Calculated properties

Q: What does HSE06+SOC give for p-type conduction in Al2SiS (No. 122)?
A: The Seebeck coefficient S at T = 600 K and doping concentration 1e+18 cm⁻³ is 746 uV/K, the Seebeck coefficient S at T = 600 K and doping concentration 1e+19 cm⁻³ is 548 uV/K, the Seebeck coefficient S at T = 600 K and doping concentration 1e+20 cm⁻³ is 354 uV/K and the Seebeck coefficient S at T = 600 K and doping concentration 1e+21 cm⁻³ is 185 uV/K.